First-principles data

tetragonal Sr3ZrRhO7 (I4mm) by hybrid DFT (HSE06) => largest spin moment on one atom 0.518 μB
tetragonal Li4BN2Cl (P4/mmm) by DFT-PBEsol => lowest optical phonon at the zone centre (negative if imaginary) 163.1 cm⁻¹, mean electronic relative permittivity 2.506, long-wavelength refractive index (mean over directions) 1.583, birefringence (extraordinary less ordinary index) -0.118
tetragonal Ge2SiC (P-4m2), +2% biaxial strain in (100), no Poisson relaxation by DFT (r2SCAN) => density of states within about 0.2 eV of the Fermi level 0.052 states/eV per atom, energy relative to the unstrained cell 11.01 meV/atom, mean in-plane stress, positive in tension 5.251 GPa
rhombohedral Cd5S4Se (R3m), biaxially strained by +0.8% in the (10-10) plane by DFT-PBEsol => lattice constant c 51.40 Å, density 4.983 g/cm³, mean distance to the nearest neighbour 2.542 Å, shortest distance from Se to its first shell of neighbours 2.607 Å, longest distance from Se to its first shell of neighbours 2.641 Å, strain normal to the (10-10) plane -0.893 %